With DFT-HSE06, we obtain for Ag replacing Si in O2Si (space group Im-3m, No. 229) (site fraction 1/8) a calculated widest gap near the Fermi level of 4.157 eV, a net spin moment of the cell of 1 μB and a largest spin moment on one atom of 0.357 μB. Experiment gives undoped O2Si (quartz, P3121) a band gap of 9.0 eV (approximate).
With r2SCAN+D3(BJ), we obtain for P replacing S (site 1 of 3) in Mo3S3Se5W (space group Pm, No. 6) (site fraction 1/6) a calculated widest gap near the Fermi level of 0.611 eV and a calculated gap between filled and empty levels of 0.000 eV.
Calculations on a neutral Zn vacancy (site 2 of 3) in Se5TeZn6 (space group P31m, No. 157) (periodic cell with 36 atoms) with mTASK (remark: doubtful) yield a net spin moment of the cell of 0.206 μB and a largest spin moment on one atom of 0.045 μB.
Calculations on Cd substituting for Hf in tetragonal SrHfO3 (space group I4/mcm) (1 in 6) with mTASK yield a net spin moment of the cell of 2.022 μB and a largest spin moment on one atom of 0.339 μB.
Calculations on S2SeSn3Te (space group P-1, No. 2) with DFT-r2SCAN (remark: doubtful: it includes the strain energy of another functional's geometry) yield an energy of mixing from Sn3Te2S2 and Sn3Se2S2 in the C2/m structure of 6.936 meV/atom.
With DFT (LDA), we obtain for Sb replacing Si in CsCl-type RuSi (space group Pm-3m, No. 221) (site fraction 1/16) (remark: doubtful) a substitution energy of 2.84 eV.
With DFT-HSE06, we obtain for CsHg2InSe4 (space group I222) a lattice constant a of 6.893 Å, a lattice constant b of 8.691 Å and a lattice constant c of 9.614 Å.
With r2SCAN+rVV10, we obtain for Mn2CoS5O (space group Cm) a net moment of 0.59 μB per atom.
With DFT-PBEsol, we obtain for Cu10Ga13Sc2Si (space group Cm, No. 8) a density of states within about 0.4 eV of the Fermi level of 0.266 states/eV per atom.
With DFT-PBEsol, we obtain for a (001) film of TaMo (about 11 Å thick ({110} on the underlying cubic axes), with W for the outermost Ta) a mean distance to the nearest neighbour of 2.698 Å, a height between the outermost atoms of 8.951 Å and a distance from a replaced site to the nearest atom of the rest of the film of 2.739 Å.
With DFT-HSE06, we obtain for Mg replacing Be in BeF4Sr (space group P2_1/c, No. 14) (site fraction 1/8) a calculated widest gap near the Fermi level of 9.469 eV and a calculated gap between filled and empty levels of 9.469 eV.
With DFT-PBEsol, we obtain for a neutral Mn-on-Ge antisite in Mn2CuGe (space group P4/mmm) (32-atom cell, from the pure elements) (remark: doubtful) a defect formation energy of 0.87 eV.
Calculations on the (001) surface of Ti4C2O (space group C2/m) (9.2 Å film) with DFT-PBEsol yield a calculated band gap of 0.00 eV.
With DFT-r2SCAN, we obtain for S replacing Se (next to 4 In) in CaIn4MnSe8 (space group R3m, No. 160) (site fraction 1/16) a density of states within about 0.4 eV of the Fermi level of 0.118 states/eV per atom, a spin polarisation near the Fermi level of 90.05 %, a net spin moment of the cell of 9.91 μB and a largest spin moment on one atom of 4.483 μB.
With DFT-HSE06, we obtain for the neutral Cu self-interstitial in CaCuS2ScTe (space group Cmcm, No. 63) (periodic cell with 36 atoms) a calculated widest gap near the Fermi level of 0.771 eV and a calculated gap between filled and empty levels of 0.000 eV.
With DFT-r2SCAN, we obtain for Al6As3Ga12N13O2 (space group P3, No. 143) (long dopant–dopant distance) (remark: doubtful: the cells may differ in a second way, such as a distortion that only some of them made, so their differences needn't come from the stated change) an interaction energy of the pair (negative for attraction) of -2.209 eV.
Calculations on the (0001) face of In2Te (space group P-3m1, No. 164) (11.0-Å-thick slab) with r2SCAN+SOC yield a surface energy of 0.30 J/m².
Calculations on AuCu3-type Al3U with HISS yield a density of states within about 0.4 eV of the Fermi level of 0.298 states/eV per atom and a largest spin moment on one atom of 2.460 μB.
With r2SCAN+rVV10, we obtain for a neutral Cr vacancy in B2CrO6Zn (space group R-3, No. 148) (periodic cell with 40 atoms) a density of states within about 0.4 eV of the Fermi level of 0.265 states/eV per atom, a spin polarisation near the Fermi level of 96.55 %, a net spin moment of the cell of 2 μB and a largest spin moment on one atom of 1.712 μB.
Calculations on the (001) face of Mo3Nb2Si10 (space group Fmmm, No. 69) (11.4-Å-thick slab) with DFT-HSE06 yield a calculated band gap of 0.00 eV.
Calculations on the (111) face of In2Mg6N (space group Fm-3m, No. 225) (5.1-Å-thick slab) with DFT-HSE06 yield a calculated band gap of 0.00 eV.
With DFT-r2SCAN, we obtain for the neutral W self-interstitial in S8SnTi2W (space group C2/m, No. 12) (periodic cell with 36 atoms) a density of states within about 0.4 eV of the Fermi level of 0.318 states/eV per atom.
With HISS, we obtain for BeCd3SeTe3 (space group Cm, No. 8) a volume of 29.8 Å³ per atom.
With mBEEF, we obtain for a neutral Ag interstitial in Ca2AgTeO6 (space group P1) (30-atom cell, from the pure elements) (remark: doubtful: it includes the strain energy of another functional's geometry) a defect formation energy of 1.12 eV.
Calculations on the (001) face of orthorhombic CsMnO4 (space group Pnma, No. 62) (4.0-Å-thick slab) with r2SCAN+rVV10 yield an ionization potential of 7.45 eV.
With LDA+SOC, we obtain for the (001) face of OV (space group P4/nmm, No. 129) (13.4-Å-thick slab) (remark: doubtful) a work function of 3.26 eV.
Calculations on ScHfCo2 (space group P4/mmm) with DFT-HSE06 (remark: doubtful: it includes the strain energy of another functional's geometry) yield an energy of formation of -0.53 eV per atom.
With r2SCAN+D3(BJ)-ATM, we obtain for the (001) surface of NbRuP (space group Pnma) (10.7 Å film) a density of states within about 0.2 eV of the Fermi level of 0.562 states/eV per atom.
Calculations on CePd2Si2 (space group I4/mmm, No. 139) with HISS yield a calculated band gap of 0.00 eV. In experiments on it, the band gap is 0 eV (a metal, no gap).
With r2SCAN+rVV10, we obtain for Ti replacing Ge in GeSb2Te4 (space group R3m, No. 160) (site fraction 1/7) a net spin moment of the cell of 2 μB and a largest spin moment on one atom of 1.437 μB.
Calculations on AgIn2Yb (space group Cmcm, No. 63) with DFT-PBEsol (remark: doubtful: two programs disagree under PBEsol) yield a density of states within about 0.4 eV of the Fermi level of 3.499 states/eV per atom.
Calculations on the (110) face of Ag2Cu3F8 (space group C2/m, No. 12) (5.1-Å-thick slab) with r2SCAN+rVV10 yield a net moment of 0.23 μB per atom.